Relaxed structures from a DFT study of the reaction Al(CH3)3* → Al(CH3)2* + CH3* on Al-terminated RuAl(100) precovered with 2.5 (EtCp) per nm²

They can include metastable forms and reference structures, such as a clean host or a free molecule. Learned potentials proposed many of the starting structures, and made any amorphous part.

A slab (Al72C28H36Ru54), relaxed in rev-vdW-DF2 with the first 72 atoms held:
190
Lattice="12.6974 0 0 0 12.6974 0 0 0 27.5" pbc="T T F"
Al 0 0 6
Al 4.233 0 6
Al 8.465 0 6
Al 2.116 2.116 6
Al 6.349 2.116 6
Al 10.581 2.116 6
Al 0 4.233 6
Al 4.233 4.233 6
Al 8.465 4.233 6
Al 2.116 6.349 6
Al 6.349 6.349 6
Al 10.581 6.349 6
Al 0 8.465 6
Al 4.233 8.465 6
Al 8.465 8.465 6
Al 2.116 10.581 6
Al 6.349 10.581 6
Al 10.581 10.581 6
Ru 2.116 0 7.496
Ru 6.349 0 7.496
Ru 10.581 0 7.496
Ru 0 2.116 7.496
Ru 4.233 2.116 7.496
Ru 8.465 2.116 7.496
Ru 2.116 4.233 7.496
Ru 6.349 4.233 7.496
Ru 10.581 4.233 7.496
Ru 0 6.349 7.496
Ru 4.233 6.349 7.496
Ru 8.465 6.349 7.496
Ru 2.116 8.465 7.496
Ru 6.349 8.465 7.496
Ru 10.581 8.465 7.496
Ru 0 10.581 7.496
Ru 4.233 10.581 7.496
Ru 8.465 10.581 7.496
Al 0 0 8.993
Al 4.233 0 8.993
Al 8.465 0 8.993
Al 2.116 2.116 8.993
Al 6.349 2.116 8.993
Al 10.581 2.116 8.993
Al 0 4.233 8.993
Al 4.233 4.233 8.993
Al 8.465 4.233 8.993
Al 2.116 6.349 8.993
Al 6.349 6.349 8.993
Al 10.581 6.349 8.993
Al 0 8.465 8.993
Al 4.233 8.465 8.993
Al 8.465 8.465 8.993
Al 2.116 10.581 8.993
Al 6.349 10.581 8.993
Al 10.581 10.581 8.993
Ru 2.116 0 10.489
Ru 6.349 0 10.489
Ru 10.581 0 10.489
Ru 0 2.116 10.489
Ru 4.233 2.116 10.489
Ru 8.465 2.116 10.489
Ru 2.116 4.233 10.489
Ru 6.349 4.233 10.489
Ru 10.581 4.233 10.489
Ru 0 6.349 10.489
Ru 4.233 6.349 10.489
Ru 8.465 6.349 10.489
Ru 2.116 8.465 10.489
Ru 6.349 8.465 10.489
Ru 10.581 8.465 10.489
Ru 0 10.581 10.489
Ru 4.233 10.581 10.489
Ru 8.465 10.581 10.489
Al 0 0.004 11.976
Al 2.094 2.117 11.97
Al 6.373 2.124 11.968
Al 10.592 2.119 11.97
Al 8.457 4.238 11.971
Al 12.695 4.212 11.963
Al 4.242 4.26 11.974
Al 2.135 6.349 11.97
Al 6.336 6.329 11.98
Al 10.569 6.36 11.966
Al 4.227 8.454 11.969
Al 8.485 8.465 11.968
Al 12.685 8.471 11.967
Al 2.116 10.577 11.96
Al 6.356 10.59 11.953
Al 10.581 10.569 11.967
Al 4.227 12.682 11.967
Al 8.46 12.694 11.964
Ru 4.231 2.12 13.405
Ru 2.099 0.022 13.503
Ru 6.326 0.011 13.528
Ru 8.458 2.114 13.537
Ru 2.134 4.224 13.492
Ru 10.592 4.223 13.533
Ru 0.013 6.343 13.454
Ru 8.459 6.374 13.531
Ru 2.124 8.441 13.524
Ru 6.367 8.452 13.462
Ru 4.236 10.606 13.521
Ru 8.482 10.562 13.536
Ru 12.691 10.567 13.51
Ru 10.605 12.687 13.496
Ru 0.036 2.112 13.571
Ru 6.319 4.235 13.568
Ru 4.207 6.316 13.589
Ru 10.55 8.494 13.608
Al 2.116 10.592 14.732
Al 6.347 10.563 14.74
Al 8.474 12.685 14.747
Al 10.601 2.076 14.788
Al 8.453 4.243 14.752
Al 0.039 4.27 14.812
Al 10.616 6.352 14.758
Al 0.006 8.412 14.799
Al 4.275 8.472 14.768
Al 4.181 0.064 14.949
Al 6.293 2.106 14.871
Al 2.061 6.313 14.936
Al 6.327 6.39 14.871
Al 10.602 10.643 14.884
Al 0.001 12.679 14.937
Al 2.167 2.123 14.985
Al 4.197 4.154 14.992
Al 8.387 8.477 14.96
C 3.052 2.102 16.839
C 4.014 0.863 16.871
C 4.004 3.338 16.948
C 1.661 6.291 17.131
C 12.568 12.412 17.124
C 5.328 1.423 17.247
C 5.317 2.798 17.343
H 6.639 4.479 17.268
H 10.175 4.953 17.251
H 8.074 6.19 17.257
C 6.013 7.042 17.341
C 7.417 7.057 17.265
C 0.882 7.488 17.344
C 7.858 8.425 17.265
H 12.112 10.206 17.259
C 11.747 11.231 17.284
H 7.413 11.256 17.27
H 0.955 12.411 17.28
C 0.753 5.187 17.368
H 2.726 6.235 17.381
H 5.38 6.162 17.447
H 1.291 8.498 17.38
H 3.68 0.054 17.546
H 6.191 0.815 17.532
C 11.728 0.826 17.488
H 1.057 4.141 17.461
C 5.57 8.397 17.477
H 8.872 8.728 17.545
C 6.685 9.239 17.483
H 12.07 1.861 17.55
H 3.633 4.14 17.608
C 12.17 5.691 17.643
C 12.256 7.12 17.608
H 5.677 11.125 17.609
C 10.456 11.64 17.643
H 2.358 2.07 17.701
H 4.54 8.716 17.66
C 10.439 0.369 17.765
H 9.326 2.198 17.757
H 11.434 7.807 17.814
H 8.333 0.75 17.887
H 7.358 3.017 17.94
C 6.433 3.615 17.922
C 6.663 10.692 17.857
H 9.614 10.98 17.853
C 10.959 4.892 18.035
H 11.235 3.826 18.08
C 9.281 1.201 18.23
C 6.112 4.104 19.343
H 10.003 6.37 19.337
H 5.19 4.702 19.366
C 10.352 5.327 19.375
C 6.937 10.909 19.356
H 9.49 4.694 19.636
H 7.931 10.529 19.635
H 6.892 11.979 19.613
H 6.927 4.732 19.733
C 9.247 1.363 19.756
H 5.972 3.25 20.022
H 6.19 10.377 19.961
H 10.156 1.872 20.109
H 8.373 1.952 20.078
H 11.094 5.25 20.183
H 9.202 0.382 20.252
